Simulation summary

| crystal | case | theory | remark | valence band maximum below the vacuum level [eV] |
|---|---|---|---|---|
| ordered In0.5Ga0.5Se | freestanding sheet, keeping the InGaS2 lattice | HSE06@PBE | doubtful | 5.9 |